| Formula | Space group | Theory | Electrical resistivity due to phonon scattering at 300 K in the direction of highest conductivity (r²SCAN plus any spin-orbit coupling correction) [uOhm cm] |
|---|---|---|---|
| CuPd8Ge2 | Immm | r²SCAN | 10.71 |